DFT results

r²SCAN+rVV10 gives the (001) surface of C6H8Li2O4 in P-1 (ending in H over H and 2 H) a work of cleavage of 8.8 meV/Å² and a directionally averaged tensile surface stress of 0.0 N/m.
r²SCAN+rVV10 predicts that the (001) monoclinic C12H22CaO14 surface in C2, No. 5 (outermost layer H, subsurface O) has a work of cleavage of 20.6 meV/Å² and a directionally averaged tensile surface stress of -0.1 N/m.